According to DFT-HSE06, the O$_{\mathrm{i}}$ defect in monoclinic Sr$_2$Ge$_3$O$_8$ in C2/m has an E(2+/1+) - E$_{VBM}$ of 0.66 eV, an E$_{CBM}$ - E(2+/1+) of 4.00 eV, an E(1+/0) - E$_{VBM}$ of 1.11 eV, an E$_{CBM}$ - E(1+/0) of 3.56 eV, an E(0/2-) - E$_{VBM}$ of 3.18 eV and an E$_{CBM}$ - E(0/2-) of 1.48 eV.
At the r2SCAN with HSE06 band edges level, the V$_{\mathrm{Bi}}$ defect in chekhovichite (Bi$_2$Te$_2$O$_5$(TeO$_3$)$_2$) (Wyckoff 4e, x = 0.14, y = 0.12, z = 0.08) shows an E(2+/1+) - E$_{VBM}$ of 0.87 eV, an E$_{CBM}$ - E(2+/1+) of 3.20 eV, an E(1+/1-) - E$_{VBM}$ of 1.19 eV, an E$_{CBM}$ - E(1+/1-) of 2.88 eV, an E(1-/3-) - E$_{VBM}$ of 1.41 eV and an E$_{CBM}$ - E(1-/3-) of 2.66 eV.
According to PBE0, the (Si$_{\mathrm{Hf}}$ + S$_{\mathrm{O}}$) complex in m-HfO$_2$ (remark: some electrons of S_O–Si_Hf(-2) may be the host's own; a level of S_O–Si_Hf may be missing) has an E(0/2-) - E$_{VBM}$ of 5.75 eV.
According to DFT-HSE06, the V$_{\mathrm{Zn}}$ defect in tetragonal ordered Cd$_{0.2}$Zn$_{0.8}$O in I-4m2 (Wyckoff 4e, x = 0, y = 0, z = 0.2) (remark: further charges may be stable) has an E(2+/1-) - E$_{VBM}$ of 0.58 eV, an E$_{CBM}$ - E(2+/1-) of 1.30 eV, an E(1-/2-) - E$_{VBM}$ of 1.18 eV and an E$_{CBM}$ - E(1-/2-) of 0.70 eV.
At the r2SCAN with HSE06 band edges level, N<sub>O</sub> in 2H-barium nickel trioxide in #194 shows an E(1+/0) - E$_{VBM}$ of 1.23 eV, an E$_{CBM}$ - E(1+/0) of 2.02 eV, an E(0/1-) - E$_{VBM}$ of 2.55 eV and an E$_{CBM}$ - E(0/1-) of 0.70 eV.
At the r2SCAN with HSE06 band edges level, the Ge$_{\mathrm{i}}$ defect in gamma-Ge$_3$N$_4$ in Fd-3m (remark: further charges may be stable) shows an E(4+/2+) - E$_{VBM}$ of 1.56 eV, an E$_{CBM}$ - E(4+/2+) of 1.88 eV, an E(2+/0) - E$_{VBM}$ of 2.67 eV and an E$_{CBM}$ - E(2+/0) of 0.77 eV.
According to DFT-HSE06, the Er$_{\mathrm{Cd}}$ defect in CaAl2Si2-type BaCd$_2$As$_2$ (remark: 4f levels left out) has an E(1+/0) - E$_{VBM}$ of 0.98 eV and an E$_{CBM}$ - E(1+/0) of 0.00 eV.
According to DFT-HSE06, P on Se's site in As2Se3 in P-1 (site 2i at 0.23 0.38 0.24) has an E(1+/0) - E$_{VBM}$ of 0.49 eV, an E$_{CBM}$ - E(1+/0) of 1.41 eV, an E(0/1-) - E$_{VBM}$ of 1.01 eV and an E$_{CBM}$ - E(0/1-) of 0.89 eV.
At the r2SCAN with HSE06 band edges level, the Al$_{\mathrm{Si}}$ defect in tetragonal AgCuCdSiS$_4$ in I-4 shows an E(0/1-) - E$_{VBM}$ of 0.17 eV and an E$_{CBM}$ - E(0/1-) of 1.95 eV.
According to DFT-HSE06, the S$_{\mathrm{i}}$ defect in olivine-type MgAl$_2$S$_4$ has an E(2+/1+) - E$_{VBM}$ of 1.09 eV, an E$_{CBM}$ - E(2+/1+) of 2.97 eV, an E(1+/0) - E$_{VBM}$ of 1.09 eV, an E$_{CBM}$ - E(1+/0) of 2.97 eV, an E(0/2-) - E$_{VBM}$ of 3.03 eV and an E$_{CBM}$ - E(0/2-) of 1.03 eV.
According to r2SCAN with HSE06 band edges, the F$_{\mathrm{S}}$ defect in orthorhombic AgCuS in Pnma has an E(1+/1-) - E$_{VBM}$ of 0.65 eV and an E$_{CBM}$ - E(1+/1-) of 0.58 eV.
According to DD-RSH-CAM, C on O's site in rock-salt SrO in Fm-3m (remark: further charges may be stable) has an E(4+/0) - E$_{VBM}$ of 3.18 eV, an E$_{CBM}$ - E(4+/0) of 3.21 eV, an E(0/1-) - E$_{VBM}$ of 4.58 eV, an E$_{CBM}$ - E(0/1-) of 1.81 eV, an E(1-/2-) - E$_{VBM}$ of 5.55 eV and an E$_{CBM}$ - E(1-/2-) of 0.84 eV.